Calculated properties

Within HSE06 + transition-state theory with r2SCAN prefactors, oxygen vacancy in 1:2:4 amorphous Al-Sn-Zn oxide (Al:Sn:Zn cation ratio) (mean value over the sites) (remark: a learned potential made the glass; not checked against measurements) is found to have a common logarithm of the vacancy jump frequency in s⁻¹ over the lowest barrier, charge state +2, at 100 °C of 4.3, a common logarithm of the vacancy jump frequency in s⁻¹ over the lowest barrier, charge state +2, at 250 °C of 6.8 and a common logarithm of the vacancy jump frequency in s⁻¹ over the lowest barrier, charge state +2, at 400 °C of 8.2.
Within PBEsol + harmonic transition-state theory on rescaled r2SCAN geometries and vibrations, one carbon atom introduced into the amorphous Mo2C structure (average over structural realizations, tunnelling omitted) (remark: not checked against measurements; a most stable site has a host atom moved to another place, and a lower one may have been missed; mostly host atoms move at a saddle, so the prefactor is poor; exchange with the host's own atoms wasn't searched, and may be easier; for H in metallic glasses such barriers are mostly above the measured ones; a learned potential made the glass; may be off by several orders of magnitude) is found to have a log10 diff. coeff. (m²/s) at 25 °C of -51.7, a log10 diff. coeff. (m²/s) at 100 °C of -42.6 and a log10 diff. coeff. (m²/s) at 400 °C of -26.6.
Within r2SCAN+rVV10, wurtzite ZnO co-doped with Na (4.17% of cation sites) and B (4.17% of cation sites) (zero external stress, single Zn44Na2B2O48 SQS cell, concerted ferroelectric switching via layered hexagonal geometry) (remark: this method missed its lab check; real films switch at far lower fields) is found to have an intrinsic switching field from the maximum slope of the energy path, forward of 22.0 MV/cm and an intrinsic Ec from the steepest slope of the path (backward) of 21.6 MV/cm.
An O atom (neighbours Ga at 1.83 Å (which has 4 O), Ga at 1.89 Å (4 O), In at 2.20 Å (5 O)) in amorphous In-Ga-Zn-O (In:Ga:Zn = 1:4:1) (pristine structure from quench run 3, 1 eV line broadening, absolute energy scale set by the measured peak of ZnO) was studied in r2SCAN with half a core hole (remark: not checked against measurements; a learned potential made the glass), where its O K-edge absorption cross section at the 1st of 5 peaks equals 1.10 Mb, its σ_peak (O K-edge, 2nd of 5 peaks) equals 1.21 Mb, its photoabsorption cross-section σ at the 3rd of 5 O K-edge peaks equals 0.99 Mb, its absolute height of the 4th of 5 oxygen K-edge XAS peaks equals 0.35 Mb and its absolute height of the 5th of 5 oxygen K-edge XAS peaks equals 0.44 Mb.
Within DD-r2SCAN, O-site S (S_O) in rutile SnO2 (P42/mnm, tetragonal) (net magnetization 0 μB (q = +2), 1 μB (q = +1), metastable geometry for q = +2) (remark: one charge is never the lowest (negative U); a lower electronic state was found; such values missed their lab check) is found to have an E_rel (q = +2, from the q = +1 geometry) of 2.28 eV.
Within r²SCAN, MoSi2 (P6222) (C40 structure, in shear on (0001) along [-12-10], other stresses relaxed) (remark: treated as a metal, though r2SCAN gives it a small gap) is found to have a true (Cauchy) shear stress when sheared by 1.4% of 2.19 GPa, a true (Cauchy) shear stress when sheared by 3.5% of 5.46 GPa, a true (Cauchy) shear stress when sheared by 7% of 10.8 GPa, a true (Cauchy) shear stress when sheared by 10.5% of 15.9 GPa, a true (Cauchy) shear stress when sheared by 14% of 20.5 GPa and a true (Cauchy) shear stress when sheared by 17.5% of 24.5 GPa.
Ga-site Pd (Pd_Ga) in CuAu-I ordered In0.5Ga0.5As (P-4m2, tetragonal) (total magnetic moment 0 μB for q = +1 and 1 μB for q = 0) was studied in r²SCAN (remark: such values missed their lab check), where its luminescence band width at 0 K for capture of an electron by the defect with charge +1 equals 0.07 eV.
The reaction N(g) → N(surface) on otherwise bare NiSi(010) slab (Pnma, with b the smallest lattice parameter) carrying 10.6 N adatoms per nm² (1.13 nm² surface cell) was studied in rev-vdW-DF2//r2SCAN+rVV10 (remark: not checked against measurements; a rebuilt layer, which a real surface needn't reach; the starting surface has a lower form), where its average reaction energy from zero to this coverage equals -5.94 eV.
A Lu–Sc defect pair (Lu_Hf–Sc_Hf) in monoclinic HfO2 (charge -1, spin 1/2, about C1 symmetry, nucleus: Lu with 7 O at 2.14 to 2.33 Å, part of the defect, 2.24 Å from the atom with the most spin) was studied in HSE (remark: this charge is never the stable one), where its local spin population from Voronoi analysis equals -0.001 electrons, its s-projected spin magnetization within the atom's PAW sphere equals -0.001 electrons, its site-projected net spin of p character (PAW sphere) equals -0.001 electrons, its atomic d spin population ρd (PAW sphere) equals -0.006 electrons and its f-orbital spin population in the atom's PAW sphere equals 0.004 electrons.
Within r²SCAN, hexagonal Re (P63/mmc, hexagonal) (shear plane (0001), shear direction [2-1-10], remaining stresses zero) (remark: not checked against measurements; in r2SCAN the structure is unstable, or nearly so, even before it's strained; earlier instabilities weren't tested) is found to have a shear strain (engineering) at peak stress of 13 %.
The reaction Mg-O + H2 → Mg-H + H-O of one molecule with one Mg-O bond in a-MgSiO3 (one site picked for a low TS, d(Mg–O) = 2.01 Å, CN(attacked Mg) = 4 O, CN(leaving O) = 1 Si + 3 Mg, angles to the bond at O = 88°, 91°, 122°) was studied in r2SCAN on r2SCAN+rVV10 geometries (remark: not checked against measurements; a learned potential made the glass; the search is unsure in glasses with a metal; includes a lasting rearrangement of the glass), where its reactant complex energy with respect to the isolated molecule and the empty glass equals 0.48 eV.
TaBr4F + HF → TaBr3F2 + HBr (gas-phase protonolysis) was studied in ωB97M-V//ωB97X-D3(BJ) (remark: this method missed its lab check on activation energies), where its enthalpic barrier at 298 K from infinitely separated reactants along the singlet reaction path equals -7.7 kJ/mol.
Within r2SCAN with HSE06 band edges, interstitial Co in HfZrO4 (Cmmm) (in the growth that favours it most, with chemical potentials relative to the elements of 0 eV for Co) (remark: a lower state may be missing; an unsure finite-size correction; not checked against measurements) is found to have a defect formation energy at the valence band maximum (q = +4) of -6.55 eV.
perovskite BaTiO3 with 1 Ca for Ba and 1 Hf for Ti in 8 formula units (one quasi-random cell, stress-free, space group R3m, pseudocubic axes a ≤ b ≤ c) was studied in GGA-PBEsol (remark: not checked against measurements; includes local shifts around the defects), where its avg. Ti polar shift ∥ a equals 0.105 angstrom, its average polar displacement of Ti along b equals 0.105 angstrom and its average c-axis polar displacement of titanium atoms equals 0.105 angstrom.
A Cl–Mg defect pair (Cl_O–Mg_Zr) in monoclinic ZrO2 (P21/c, monoclinic) (charge -2, spin 1/2, on the O site with 3 Zr at a mean 2.09 Å, about C1 symmetry, nucleus: Zr with 7 O at 2.03 to 2.28 Å, 3.98 Å from the atom with the most spin) was studied in DD-PBE0 on HSE06 geometries (remark: hardly checked against measurements for such a metal; the orbital term is left out, and may be large; the isotropic part lacks core polarization), where its ⁹¹Zr anisotropic hyperfine coupling constant b (A∥ = a + 2b) equals 0.85 MHz.
N-site Cl at the (11-21) twin boundary in TaN (WC structure type) (solute coverage of one atom per 0.66 nm²) was studied in GGA-PBEsol (remark: not checked against measurements), where its solute binding energy at the most stable site relative to a substitutional site in bulk TaN, negative if bound equals -1.48 eV.